Formula; Symmetry; Method; Result
lanthanum nickel dicarbide; Cc, monoclinic; r²SCAN; stiffness matrix element C46 2.6 GPa
TiMnRu2; P4/mmm, tetragonal; r²SCAN; "400–700 nm absorption cross section per volume of a sphere in water in the small-particle limit 7.1 μm²/μm³; 700–1350 nm absorption cross section per volume of a sphere in water in the small-particle limit 4.2 μm²/μm³"
Ba3Cr2PuO9; P-3m1; r2SCAN+U; "shortest Cr–O bond length 1.98 Å; shortest Pu–O bond length 2.08 Å; shortest Ba–O bond length 2.78 Å"
SrPd9Ge2; I4_1/amd, tetragonal; r²SCAN; "Vzz(Sr) 0.27 ×10²¹ V/m²; Sr-site field-gradient asymmetry parameter 0.00; Sr quadrupolar coupling magnitude 1.98 MHz; highest zero-field quadrupole resonance frequency of the Sr nuclei 0.329 MHz; Vzz(Ge) 6.97 ×10²¹ V/m²; Ge-site field-gradient asymmetry parameter 0.17"
Cr5Se6; P-31c, trigonal; r²SCAN; local magnetic moment on Se -0.13 μ_B
Ba2AgOsO6; I4/m, tetragonal; r²SCAN; average volume per atom 15 A^3/atom
Li8Zn2Ge3; R-3c; r²SCAN; "real part of the relative permittivity at 633 nm 19; imaginary part of the dielectric constant at a wavelength of 633 nm 8.9"
CsCu2NbTe4; Pna2_1, orthorhombic; r2SCAN+rVV10; "modulus of rigidity (G) 12.3 GPa; E-modulus 30.7 GPa; lateral contraction ratio ν 0.25; density 5.65 g/cm^3; bulk modulus −V(∂P/∂V) 19.5 GPa; AU 1.6"
Ca2Cu3InGe4; P-4m2, tetragonal; r²SCAN; "stiffness matrix element C11 122 GPa; stiffness matrix element C12 52.2 GPa; stiffness matrix element C13 53.9 GPa; stiffness matrix element C33 152 GPa; stiffness matrix element C44 37.4 GPa; stiffness matrix element C66 37.0 GPa"
LaScNpO6; P-31c, trigonal; r2SCAN+U; average volume per atom 15 A^3/atom
Cr5Te4Se4; C2/m; r²SCAN; total magnetic moment per atom 1.1 μB per atom
Ba4IrAg2; C2/m, monoclinic; r²SCAN; Fermi-level density of states g(EF) in the presence of SOC 0.50 per eV per atom
Cu3MgScSe4; P-43m; r²SCAN; "modulus of rigidity (G) 23.5 GPa; E-modulus 62.8 GPa; lateral contraction ratio ν 0.33; density 4.86 g/cm^3; bulk modulus −V(∂P/∂V) 63.0 GPa; AU 0.02"
Sr2Rh4GaSn3; P-4m2, tetragonal; r²SCAN; "R at λ = 450 nm 52 %; R at λ = 550 nm 55 %; R at λ = 633 nm 58 %; R at λ = 650 nm 59 %"
VRh6Sn; P4/mmm, tetragonal; r²SCAN; "ωp 4.54 eV; √⟨v_F²⟩ 4.38 ×10⁵ m/s; product of electrical resistivity ρ and carrier mean free path λ 11.2 ×10⁻¹⁶ Ω m²; plasma frequency along the direction where it is lowest 3.73 eV; ħω_p (max) 4.89 eV; electrical resistivity times electron mean free path (ρ·λ) for transport along the best axis 9.55 ×10⁻¹⁶ Ω m²"
Pb6Sb2AsI3; C2/m, monoclinic; r2SCAN+rVV10; heat of formation -0.3 eV per atom
Co3Ti3Te2O16; Cm, monoclinic; r2SCAN+U; "electron effective mass along the b axis 1.5 m_0; conduction-band effective mass along the bc-plane normal 5.8 m_0"
C8H16Cl2S2Se; C2/c, monoclinic; r2SCAN+rVV10; "distance to the convex hull 45 meV per atom; cohesive energy 4.01 eV per atom; density 1.83 g/cm^3"
Rb2LiRhBr6; P-3m1; r2SCAN+rVV10 shifted to the HSE06 gap; "n(0) 1.95; electronic contribution to the dielectric constant 3.81; index of refraction n for 589 nm light 2.04; Δn(λ → ∞) 0.020; birefringence (λ = 589 nm) 0.032; Abbe number (νd) 13"
Zr4Co3In16; P4/mmm, tetragonal; r²SCAN; "ωp 3.04 eV; √⟨v_F²⟩ 4.25 ×10⁵ m/s; product of electrical resistivity ρ and carrier mean free path λ 23.7 ×10⁻¹⁶ Ω m²; plasma frequency along the direction where it is lowest 2.41 eV; ħω_p (max) 3.31 eV; electrical resistivity times electron mean free path (ρ·λ) for transport along the best axis 20.5 ×10⁻¹⁶ Ω m²"
Y12Ni6Pt; Im-3; r²SCAN; "Fermi-level density of states g(EF) in the presence of SOC 1.02 per eV per atom; atomisation energy per atom including spin-orbit effects 4.64 eV per atom"
RbNiPaSe3; Cmcm, orthorhombic; r2SCAN+rVV10 shifted to the HSE06 gap; "n(0) 2.90; electronic contribution to the dielectric constant 8.41; index of refraction n for 589 nm light 3.56; Δn(λ → ∞) 0.775; birefringence (λ = 589 nm) 1.325; energy at which direct absorption first reaches 1 per micrometre 1.46 eV"
monoclinic neodymium(III) phosphate; -; r²SCAN; "stiffness matrix element C11 271 GPa; stiffness matrix element C12 73.2 GPa; stiffness matrix element C13 76.7 GPa; stiffness matrix element C22 235 GPa; stiffness matrix element C23 76.3 GPa; stiffness matrix element C33 202 GPa"
Ca2Au3In; Imm2, orthorhombic; r²SCAN; "Vzz(In) 14.6 ×10²¹ V/m²; In-site field-gradient asymmetry parameter 0.81; In quadrupolar coupling magnitude 273 MHz; highest zero-field quadrupole resonance frequency of the In nuclei 42.9 MHz"